First-principles data

Calculations on a parallel bilayer of MoSi2N4 sliding from AbBcBbA BcCaCcB to AbBcBbA CaAbAaC stacking (under a vertical pressure of 4 GPa, sites lettered from the bottom, anions in capitals) with LDA (remark: not checked against measurements) yield a monolayer 2D elastic constant C11 of 560.1 N/m and a monolayer 2D elastic constant C12 of 168.8 N/m.

Calculations on a bilayer of α-In2Se3-type In2S3 (fourfold side down) on α-In2Se3-type In2S3 (fourfold side up) sliding from AcBbA BcCaB to AcBbA CaAbC stacking (at -4% biaxial strain, sites lettered from the bottom, anions in capitals) with LDA (remark: not checked against measurements) yield a monolayer 2D elastic constant C11 of 104.7 N/m and a monolayer 2D elastic constant C12 of 46.0 N/m.

Calculations on an antiparallel-stacked MgBr2 bilayer (interlayer sliding, AbC AcB → AbC BaC) (sites lettered from the bottom, anions in capitals) with LDA (remark: not checked against measurements) yield a monolayer 2D elastic constant C11 of 38.9 N/m and a monolayer 2D elastic constant C12 of 9.8 N/m.